Calculated properties

Calculations on a complex of a nitrogen vacancy and a manganese-for-gallium substitution (VN–MnGa) in GaN (charge +3, spin 2, about Cs symmetry, nucleus: Ga with 4 N at 1.92 to 1.98 Å, 2.97 Å from the atom with the most spin, mean of 2 alike) with r2SCAN on HSE06 geometries yield a C<sub>Q</sub>(⁶⁹Ga) of 14.7 MHz and a net spin within the atom's Voronoi cell of 0.011 electrons. Calculations on a complex of a sulfur-for-oxygen substitution and a beryllium-for-gallium substitution (SO–BeGa) in β-Ga<sub>2</sub>O<sub>3</sub> [C2/m, no. 12] (charge 0, spin 1/2, on the Ga site with 4 O at a mean 1.84 Å and the O site with 3 Ga at a mean 1.91 Å, about Cs symmetry, nucleus: Ga with 4 O at 1.83 to 1.87 Å, 3.25 Å from the atom with the most spin, mean of 2 alike) with DD-PBE0 on HSE06 geometries (remark: this charge is never the stable one) yield a C<sub>Q</sub>(⁶⁹Ga) of 15.9 MHz and a net spin within the atom's Voronoi cell of 0.001 electrons.